Calculated properties

CsNbB$_2$O$_6$ (space group Pmn2$_1$) by r2SCAN, averaged at 300 K → mean hole effective mass m$_h$* 2.42 mₑ
NaInTe$_2$ (space group I4/mcm) by r2SCAN+rVV10, averaged at 300 K → mean hole effective mass m$_h$* 0.62 mₑ
ordered BiOI$_{0.5}$Cl$_{0.5}$ (space group P4mm) by r2SCAN+D4, averaged at 300 K → mean hole effective mass m$_h$* 0.77 mₑ
Hg$_2$GeSe$_4$ (space group I$\bar{4}$2m) by r2SCAN+rVV10, averaged at 300 K → mean hole effective mass m$_h$* 0.70 mₑ
AgI-IV by r2SCAN+D4, averaged at 300 K → mean hole effective mass m$_h$* 0.78 mₑ
RhI3 (space group C2/m) by r2SCAN+rVV10, averaged at 300 K → mean hole effective mass m$_h$* 3.34 mₑ
Rb9Tl7V8O28 (space group P3m1) by r2SCAN, averaged at 300 K → mean hole effective mass m$_h$* 0.99 mₑ
ordered Ge$_{0.8}$Si$_{0.2}$ (space group I4$_1$/a) by r2SCAN+rVV10, averaged at 300 K → mean hole effective mass m$_h$* 0.24 mₑ
CdIn$_2$Se$_4$ (space group R$\bar{3}$m) by a calculation of effective masses (r2SCAN on HSE06+D3's structure, without spin-orbit coupling) → mean hole effective mass m$_h$* 0.93 mₑ, electron DOS mass 0.12 mₑ, m*$_e$ along the lightest axis 0.11 mₑ, largest principal value of the conduction-band effective mass tensor 0.15 mₑ, splitting between the lowest and next conduction bands at the conduction band minimum 1.45 eV, DOS effective mass m$_d$* for holes 7.17 mₑ [observed: CdIn2Se4 (α, P-42m): electron mass 0.15 m_e (300 K, thermoelectric power)]
GaAsO$_4$ (space group I$\bar{4}$) by a calculation of effective masses (r2SCAN on HSE06's structure, without spin-orbit coupling) → mean hole effective mass m$_h$* 9.21 mₑ, electron DOS mass 0.51 mₑ, m*$_e$ along the lightest axis 0.48 mₑ, largest principal value of the conduction-band effective mass tensor 0.54 mₑ, splitting between the lowest and next conduction bands at the conduction band minimum 4.55 eV, DOS effective mass m$_d$* for holes 16.12 mₑ
BaCS$_3$ (space group R3m) by r2SCAN+rVV10, averaged at 300 K → mean hole effective mass m$_h$* 0.72 mₑ
Mg$_3$TeO$_6$ (space group R3) by r2SCAN, averaged at 300 K → mean hole effective mass m$_h$* 6.968 mₑ